Task: estimate the ωB97M-V/SMD//B3LYP-D4 result for the aqueous-phase reaction of GeH₃-OH with water that breaks the Ge–O bond (associative pathway in pure water, 3 extra explicit H2O) (remark: this method missed its lab check).
Answer: gas-phase electronic energy component of the Gibbs free energy of activation at 25 °C 77.0 kJ mol⁻¹, continuum solvation contribution to the Gibbs energy of activation at 25 °C -12.2 kJ mol⁻¹, zero-point energy contribution to the Gibbs free energy of activation at 25 °C -5.2 kJ mol⁻¹, thermal enthalpy term in the activation free energy at 25 °C -2.8 kJ mol⁻¹ and −TΔS contribution to ΔG‡ at 25 °C 42.9 kJ mol⁻¹

Task: estimate the ωB97M-V/SMD//B3LYP-D4 result for Ti-O bond scission by aqueous HF₂⁻ in TiF₃-OSi(OH)₃ (a model cluster for Ti silicate) (pathway with the entering group first bound to the metal, at 1 M etchant with 3 more explicit waters) (remark: this method missed its lab check; the metal has fewer neighbors than in many solids, so may react far more easily than its film; the metal may hold too few waters; ωB97M-V's barriers on metals are below measured ones; forms with a further bridge, which can be much lower, were left out).
Answer: gas-phase electronic energy component of the Gibbs free energy of activation at 25 °C 3.3 kJ mol⁻¹, continuum solvation contribution to the Gibbs energy of activation at 25 °C 30.3 kJ mol⁻¹, zero-point energy contribution to the Gibbs free energy of activation at 25 °C 0.2 kJ mol⁻¹, thermal enthalpy term in the activation free energy at 25 °C -2.5 kJ mol⁻¹ and −TΔS contribution to ΔG‡ at 25 °C 4.7 kJ mol⁻¹

Q: What does ωB97M-V/SMD//B3LYP-D4 give for Ga–N bond cleavage in Ga(NH₂)₂(NH₃)-NHGa(NH₂)₂(NH₃) (a cluster model of GaN) by HF₂⁻ in aqueous solution (pathway with the entering group first bound to the metal, at 1 M etchant with 3 more explicit waters) (remark: this method missed its lab check; the metal has fewer neighbors than in many solids, so may react far more easily than its film; the metal may hold too few waters; ωB97M-V's barriers on metals are below measured ones; forms with a further bridge, which can be much lower, were left out)?
A: The gas-phase electronic energy component of the Gibbs free energy of activation at 25 °C is 98.7 kJ mol⁻¹, the continuum solvation contribution to the Gibbs energy of activation at 25 °C is -37.0 kJ mol⁻¹, the zero-point energy contribution to the Gibbs free energy of activation at 25 °C is -8.8 kJ mol⁻¹, the thermal enthalpy term in the activation free energy at 25 °C is -0.7 kJ mol⁻¹ and the −TΔS contribution to ΔG‡ at 25 °C is 0.2 kJ mol⁻¹.

Task: estimate the ωB97M-V/SMD//B3LYP-D4 result for the aqueous oxidation of the Zn-Te bond of Zn(OH)(H2O)2-TeH (a cluster model of ZnTe) by Br2 (3 further explicit waters, etchant at 1 mol/L, multistep oxidation) (remark: this method missed its lab check; the metal has fewer neighbors than in many solids, so may react far more easily than its film; the metal may hold too few waters; ωB97M-V's barriers on metals are below measured ones).
Answer: gas-phase electronic energy component of the Gibbs free energy of activation at 25 °C -161.0 kJ mol⁻¹, continuum solvation contribution to the Gibbs energy of activation at 25 °C 97.6 kJ mol⁻¹, zero-point energy contribution to the Gibbs free energy of activation at 25 °C 11.3 kJ mol⁻¹, thermal enthalpy term in the activation free energy at 25 °C -7.6 kJ mol⁻¹ and −TΔS contribution to ΔG‡ at 25 °C 74.9 kJ mol⁻¹